Simulation summary

DFT-HSE06 predicts that orthorhombic Ba5 Cd5 Zn1 in Amm2 (+1% equibiaxial strain in (001)) has a D(E) averaged from about 0.4 eV below to about 0.4 eV above EF of 0.793 states/eV per atom, an energy relative to the unstrained structure of 0.827 meV/atom and a mean biaxial stress (tension positive) of 0.346 GPa.
BLYP gives tetragonal Co1 Ge4 Hf4 Ni3 in I-42m (+2% equibiaxial strain in (001)) a D(E) averaged from about 0.4 eV below to about 0.4 eV above EF of 0.682 states/eV per atom.
DFT-PBEsol predicts that hexagonal Nb3 O6 Sn1 in P6322 (remark: doubtful: the average over energy may be far from the value at the Fermi level itself, and can even change the other way) has a D(E) averaged from about 0.4 eV below to about 0.4 eV above EF of 0.424 states/eV per atom.
DFT-PBEsol gives AgPS in Pnma (+4.5% shear strain between [010] and [100]) a D(E) averaged from about 0.4 eV below to about 0.4 eV above EF of 0.069 states/eV per atom, an energy relative to the unstrained structure of 0.898 meV/atom and a stress in shear of 0.323 GPa.
DFT-PBEsol gives tetragonal Cr1 Pd6 Rh1 in P4/mmm (remark: doubtful) a D(E) averaged from about 0.4 eV below to about 0.4 eV above EF of 1.468 states/eV per atom and a maximum local spin moment of 2.619 μB.
optB88-vdW+SOC gives tetragonal Ga5 Os1 U1 in P4/mmm (+3% equibiaxial strain in (100)) a D(E) averaged from about 0.4 eV below to about 0.4 eV above EF of 0.843 states/eV per atom, a maximum local spin moment of 1.513 μB and a max. abs. orbital moment on a single atom of 1.587 μB.
DFT-PBEsol predicts that tetragonal Fe4 N3 in I4/mmm (FM state) has a D(E) averaged from about 0.4 eV below to about 0.4 eV above EF of 1.045 states/eV per atom, a spin polarisation of the electronic states near the Fermi level of -41.20 % and a maximum local spin moment of 1.868 μB.
DFT-r2SCAN gives NbW in Cmmm a D(E) averaged from about 0.4 eV below to about 0.4 eV above EF of 0.739 states/eV per atom.